Calculated properties

When cyclo[C(CH2CH3)CH2CH2CH2CHCH]* → cyclo[C(CH2CH3)CH2CH2CHCHCH]* + H* on Ru(0001) is calculated with rev-vdW-DF2 (remark: not checked against measurements), the ΔE_rxn (species adsorbed separately) is -0.28 eV. We ran optB88-vdW//rev-vdW-DF2 on NH* + O* → OH* + N* on Mo(110) (remark: not checked against measurements) and found that its ΔE_rxn (species adsorbed separately) is 0.92 eV.